Compound	Space group	System	Functional	Remark	Result
(11-20) Zr4GaSnC2 surface	P-6m2	t_film = 5.0 Å	DFT-r2SCAN	-	vacuum work function 3.33 eV
MnAlSi	I4mm	-	DFT-PBEsol	-	Hill-averaged shear modulus GH 144.5 GPa; Hill-averaged Young's modulus 342.8 GPa; elastic tensor component C11 333.5 GPa; elastic tensor component C12 108.3 GPa; elastic tensor component C13 116.1 GPa
(110) La3InGe surface	Fmmm	t_film = 8.7 Å	DFT-PBEsol	-	surface energy per unit area 1.13 J/m^2
HfFe4Pd	F-43m	neutral V_Fe center, 24-atom supercell	DFT-r2SCAN	-	average outward relaxation of the first-neighbor shell around the defect -0.060 angstrom; greatest distance moved by any host atom 0.077 angstrom
Zr4Zn3Al	P4/mmm	neutral B_i center, 32-atom supercell	optB88-vdW	-	average DOS within approximately ±0.4 eV of the Fermi level 0.665 states/eV per atom
MgAg5Zn2	I4/mcm	-	r²SCAN+SOC	-	average DOS within approximately ±0.4 eV of the Fermi level 0.259 states/eV per atom
Sr3Mg2Au4Ga2	P-3m1	neutral V_Au center (4-fold site), 33-atom cell, μi = μi(pure element)	WC	doubtful: it includes the strain energy of another functional's geometry	E_f 1.46 eV
La3Al4	Immm	-	DFT-r2SCAN	-	calculated Eg 0.00 eV